Q: What does scalar-relativistic CCSD(T) give for the fluorine–titanium neutral-atom pair in isolation (ΔE = E_pair − ΣE_atom, lowest electronic state identified) (remark: not checked against measurements)?
A: The interaction energy (0.4 Å apart) is 882.8 eV, the interaction energy (0.45 Å apart) is 647.1 eV, the interaction energy (0.5 Å apart) is 471.2 eV, the interaction energy (0.6 Å apart) is 248.9 eV, the interaction energy (0.7 Å apart) is 136.9 eV and the interaction energy (0.8 Å apart) is 78.90 eV.

Task: estimate the r2SCAN+rVV10 result for O substitutional at the Te site of freestanding single-layer 2H-MoTe₂ (remark: such values missed their lab check).
Answer: transition level above valence band (0/-1) 1.34 eV, transition level below conduction band (0/-1) -0.16 eV and transition level relative to the vacuum level (0/-1) -3.74 eV

Q: What does r2SCAN give for nitrogen substituting for oxygen in amorphous indium gallium oxide with In:Ga = 2:1 (O position, pre-defect bond distances (Å): 1.85 (Ga), 2.17 (In), 2.18 (In), 2.23 (Ga)) (remark: a learned potential made the glass; not checked against measurements, and a related check on crystals missed; a single hole may be bound too weakly; one site in one model)?
A: The transition level below conduction band (+1/0) is 0.42 eV, the transition level below conduction band (0/-1) is 0.54 eV, the transition level above valence band (+1/0) is 0.93 eV and the transition level above valence band (0/-1) is 0.82 eV.

Q: What does PBEsol on r2SCAN geometries give for an extra In atom in porous organosilicate glass (SiCOH) with two methyl groups to three Si (charge 0, mean over cells' lowest sites) (remark: not checked against measurements; the glass is a bond-switching model)?
A: The solution energy (against bulk In) is 2.30 eV and the solution energy (against a free In atom) is -0.43 eV.

Task: estimate the r2SCAN result for an O atom (neighbours Zn at 1.90 Å (which has 3 O), In at 2.08 Å (5 O), In at 2.12 Å (6 O); 2.55 Å from the defect) at interstitial H (charge 0; as H on metal; nearest metals Zn at 1.7 Å, Zn at 2.0 Å, Ga at 2.7 Å, Zn at 2.9 Å and In at 3.2 Å) in amorphous InGaZnO4 (remark: a learned potential made the glass; this form is never the stable one in HSE06).
Answer: isotropic ¹⁷O hyperfine coupling -22.6 MHz, principal ¹⁷O hyperfine value (smallest in size) -3.9 MHz, principal ¹⁷O hyperfine value (middle in size) -4.0 MHz and principal ¹⁷O hyperfine value (largest in size) -59.9 MHz

Task: estimate the binary-encounter-Bethe (BEB) theory on Hartree-Fock orbitals with an ωB97M-V threshold result for gaseous W(NH2)2 (name: diamidotungsten) (remark: not checked against measurements; Hartree-Fock's electronic state may differ from DFT's; a ground state's spin is unsure).
Answer: total electron-impact ionization cross section at 50 eV 10.7 Å², total electron-impact ionization cross section at 70 eV 11.1 Å², total electron-impact ionization cross section at 100 eV 10.7 Å², total electron-impact ionization cross section at 200 eV 8.47 Å², total electron-impact ionization cross section at 500 eV 4.98 Å² and total electron-impact ionization cross section at 1000 eV 3.02 Å²

Task: estimate the r2SCAN on r2SCAN+rVV10 geometries result for a surface N atom (bonded to 2 Si, and to C of the adsorbate; 0.2 Å below the adsorbate-free surface's top heavy atom) beside reacted acetic acid (split into C2H3O (on N and Si) and OH (on Si)) on bare β-Si3N4(0001) (coverage 0.67 per nm²) (remark: the surface is metastable, as it has a lower form; other products may be lower).
Answer: Bader charge of N (ground state) -1.86 e and Bader charge of N (with the core hole, counting its charge) -1.50 e

Q: What does harmonic transition-state theory on rev-vdW-DF2 give for the reaction cyclo[CCCH2CH2CH(O)CH]* → CCH2CH2CH(O)CHC* on W(110) (remark: this method missed its lab check on barriers)?
A: The log10 of the forward rate constant in s⁻¹ (200 °C) is 5.1, the log10 of the forward rate constant in s⁻¹ (300 °C) is 6.5, the log10 of the forward rate constant in s⁻¹ (400 °C) is 7.5 and the log10 of the backward rate constant in s⁻¹ (300 °C) is 2.9.

Q: What does PBEsol ΔSCF on r2SCAN geometries give for the Sn_Si–Oᵢ complex in low quartz (SiO₂) (charge -2, atom: Sn with 5 O at 1.95 to 2.04 Å, part of the defect) (remark: such values missed their lab check, which had only other elements)?
A: The core-level Sn 3d binding-energy shift (relative to Sn on Si's site at charge 0) is -2.70 eV.

Q: What does r2SCAN give for an O atom (bonded to 1 In, 1 Ga and 2 Zn; to 1 In, 1 Ga and 1 Zn without the defect; 3.15 Å from the defect) at an O vacancy (charge 0; the missing O was bonded to 1 In, 1 Ga and 2 Zn; nearest metals Ga at 1.7 Å, Zn at 1.7 Å, Zn at 1.9 Å, In at 2.8 Å and Ga at 3.5 Å) in amorphous In-Ga-Zn-O (In:Ga:Zn = 1:3:6) (remark: such values missed their lab check; a learned potential made the glass)?
A: The quadrupole coupling C_Q of ¹⁷O is 3.46 MHz and the field-gradient asymmetry η is 0.25.

Q: What does r2SCAN + a Boltzmann size-effect model give for Zr4Al3 (P6/mmm) ((10-10) top surface, current in that plane and perpendicular to [0001], single crystal with fully diffuse surfaces) (remark: not checked against measurements; its bulk resistivity comes from a calculation that missed its lab check)?
A: The thin-film resistivity at 295 K (5 nm thick) is 54.3 μΩ cm, the thin-film resistivity at 295 K (10 nm thick) is 42.2 μΩ cm and the thin-film resistivity at 295 K (20 nm thick) is 35.7 μΩ cm.

Task: estimate the ωB97M-V/SMD//B3LYP-D4 result for the first TS of the aqueous SiH(GeH₃)F-GeH₃ + HF reaction (Si-Ge bond breaking, cluster model of SiGe) (3 further explicit waters, etchant at 1 mol/L, associative path; at this point: Si-F forms and H transfer).
Answer: Si-Ge Wiberg bond order (bond to the leaving group) 0.97, intrinsic atomic orbital charge on the central Si 0.82 e, intrinsic atomic orbital charge on the leaving Ge 0.20 e and Si-F Wiberg bond order (forming bond) 0.15

Task: estimate the LAK on r2SCAN geometries result for an O vacancy holding two H (charge +1; as H2; the missing O was bonded to 3 Ga; nearest metals Ga at 2.2 Å, Ga at 2.2 Å, Ga at 2.5 Å, In at 3.5 Å and Ga at 3.7 Å) in amorphous In-Ga oxide (In:Ga = 1:5) (remark: not checked against measurements; a learned potential made the glass; it may ionize in a larger cell; this form is never the stable one in HSE06).
Answer: standard deviation of the whole ESR pattern from In, Ga and H hyperfine splittings 63.2 mT, standard deviation of the whole ESR pattern from In, Ga and H hyperfine splittings (without the nucleus that adds most) 38.0 mT and participation ratio of the spin (as a share of a cell of about 180 atoms) 0.054

Task: estimate the ωB97X-D3(BJ) result for gaseous [AlMe2(OiPr)]2 (name: isopropoxodimethylaluminium dimer).
Answer: least positive Hirshfeld charge on one Al atom 0.47 e, most positive Hirshfeld charge on one Al atom 0.48 e, Hirshfeld charge on each methyl ligand -0.22 e and Hirshfeld charge on each isopropoxo ligand -0.03 e

Q: What does r2SCAN give for wurtzite Al0.67Sc0.33N with Be on 8.33% of the cation sites and O on 8.33% of the anion sites (stress-free, one quasi-random Al28Sc16Be4N44O4 cell, single domain) (remark: the same calculation in r2SCAN+rVV10 missed its lab check; uncertain, as one strain is very soft; functionals disagree widely)?
A: The piezoelectric constant d33 is 20.1 pm/V.

Q: What does RPBE give for TiN(111), with a full layer of NH in the places of the next N (remark: an idealized termination)?
A: The work function is 2.53 eV.

Q: What does LAK on r2SCAN geometries give for an O atom (bonded to 2 In and 2 Zn; 3.43 Å from the defect) at an O vacancy (charge +2; the missing O was bonded to 2 In, 1 Ga and 1 Zn; nearest metals Zn at 2.1 Å, In at 2.4 Å, Ga at 2.5 Å, In at 2.7 Å and Zn at 3.3 Å) in amorphous In-Ga-Zn-O (In:Ga:Zn = 3:1:1) (remark: such values missed their lab check; a learned potential made the glass; includes a lasting rearrangement of the glass)?
A: The quadrupole coupling C_Q of ¹⁷O is 2.17 MHz.

Task: estimate the ωB97X-D3(BJ) result for gaseous IrCp(C2H4)(CO)⁺ (doublet, cation of: carbonyl(cyclopentadienyl)(ethylene)iridium).
Answer: Hirshfeld charge on the Ir atom 0.27 e, Hirshfeld charge on the cyclopentadienyl ligand 0.42 e, Hirshfeld charge on the ethylene ligand 0.18 e, Hirshfeld charge on the carbonyl ligand 0.13 e, Hirshfeld spin population on the Ir atom 0.54 and Hirshfeld spin population on the cyclopentadienyl ligand 0.25

Q: What does r2SCAN-D4//ωB97X-D3(BJ) give for the dissociative attachment process e + NbFCl₂ → F⁻ + NbCl₂ in the gas phase (remark: not checked against measurements)?
A: The thermochemical threshold energy at 0 K is 2.60 eV.

Task: estimate the harmonic transition-state theory on r2SCAN+rVV10//rev-vdW-DF2 result for loss of one Br atom from adsorbed Al(CH₃)BrCl to the surface, forming Al(CH₃)Cl* and Br*, on Al-terminated Al₃Ti(110) (remark: the same calculation in rev-vdW-DF2 missed its lab check on barriers).
Answer: log10 of the forward rate constant in s⁻¹ (200 °C) 11.0, log10 of the forward rate constant in s⁻¹ (300 °C) 11.3, log10 of the forward rate constant in s⁻¹ (400 °C) 11.5, log10 of the backward rate constant in s⁻¹ (300 °C, per site at unit coverages) 12.2 and log10 of the reaction probability per collision from the gas (300 °C) 0.0

Q: What does TASK on r2SCAN geometries give for Se-substituted InAs (F-43m, As-site dopant fraction 6.25%, dopant concentration 1.1×10²¹ cm⁻³) (periodic dopant array, charge state q = 0, cell fixed to the undoped r2SCAN+rVV10 lattice, no SOC) (remark: the same calculation in HSE06 missed its lab check; the sampled k-points may miss some valleys)?
A: The Fermi level above the valence band edge is 2.014 eV, the rise of the absorption edge is 1.498 eV, the optical effective mass of the electrons is 0.272 m_e and the unscreened plasma energy is 2.37 eV.

Task: estimate the PBEsol ΔSCF on r2SCAN+rVV10 geometries result for a surface Al atom (bonded to 5 O, and to N of the adsorbate; 1.9 Å below the adsorbate-free surface's top heavy atom) beside intact adsorbed BuNH2 on amorphous Al2O3 with 7.2 OH per nm² (coverage 0.90 per nm²) (remark: one small patch, and a learned potential made the glass; the surface is metastable, as it has a lower form; its calibration, in a metal, may not carry over).
Answer: core-level Al 2p3/2 binding energy (from the vacuum level of the adsorbate-free surface, calibrated to one measured line) 79.48 eV

Q: What does transition-state theory on r2SCAN+rVV10 give for the reaction Ru(EtCp)2 → C14H17Ru* + H* (by C-H scission; Ru(EtCp)2 = bis(ethylcyclopentadienyl)ruthenium) at a full inhibitor layer of methanethiol (bound by MeSH → CH3S* + ½ H2; 6.3 per nm²), less one molecule per cell, on clean Ru(0001) (supercell area 1.57 nm², p_gas = 10 Pa) (remark: not checked against measurements; with estimated vibrations)?
A: The Arrhenius activation energy of the reaction from the adsorbed state (250 °C) is 1.04 eV, the log10 of the prefactor of the reaction from the adsorbed state in s⁻¹ (250 °C) is 12.8, the log10 of the rate constant of the reaction from the adsorbed state in s⁻¹ (250 °C) is 2.8, the log10 of the reverse rate constant in s⁻¹ (250 °C) is 7.7 and the log10 of the reaction probability per collision (250 °C) is -8.6.

Q: What does PBE0-D3(BJ)//ωB97X-D3(BJ) give for the gas-phase reaction Hf(CH3)2Cp2 + cyclo[NHSiH2NHSiH2] → Hf(NHSiH2NHSiH2(cyclo[CHCHCHCHCH]))(CH3)2Cp (second reactant: a molecular model of a silazane ring of two Si; surface modeled: silicon nitride) (remark: not checked against measurements; the new group bends back onto the metal, which a surface may not allow; a structure keeps a stray imaginary mode)?
A: The reaction enthalpy at 298 K is 3.3 kJ/mol.